crystal, space group, method, n(Ti 3d) per atom summed over filled states, normalized first moment of the occupied Ti 3d projected density of states about E_F [eV], n(Nb 4d) per atom summed over filled states, normalized first moment of the occupied Nb 4d projected density of states about E_F [eV], n(Si 3p) per atom summed over filled states, normalized first moment of the occupied Si 3p projected density of states about E_F [eV]
orthorhombic Ti3Nb3Si4, #38, DFT-r2SCAN, 2.9, -1.63, 4.5, -2.43, 2.9, -3.66